Computed values

* Y10PN (space group P2/m): r2SCAN meta-GGA lowest optical phonon at the zone centre (negative if imaginary) 31.20 cm⁻¹
* Sr2CAs2ClBr (space group Cm), -1.5% uniaxial strain along [010]: SevenNet-0+D3(BJ) (machine-learned potential) (remark: doubtful: it relaxed to a cell whose proportions differ from the given one's by over 8%) lowest optical phonon at the zone centre (negative if imaginary) 48.30 cm⁻¹
* PtSnTiS6 (space group P3m1), under +1.8% shear between [1-100] and [11-20]: r2SCAN+D3(BJ) lowest optical phonon at the zone centre (negative if imaginary) 23.09 cm⁻¹
* AgYS2 (space group P212121): r2SCAN meta-GGA lowest optical phonon at the zone centre (negative if imaginary) 28.25 cm⁻¹